Simulation summary

LAK on r²SCAN geometries predicts that an O atom (bonded to 1 Ga and 2 Zn; 3.62 Å from the defect) at an O vacancy (charge +2; the missing O was bonded to 1 In and 2 Ga; nearest metals In at 2.5 Å, Ga at 2.6 Å, Ga at 2.8 Å, Zn at 3.3 Å and Zn at 3.3 Å) in amorphous InGaZnO4 of low density (4.75 g/cm³) (remark: such values missed their lab check; a learned potential made the glass) has a ¹⁷O quadrupolar coupling constant C_Q of 4.96 MHz.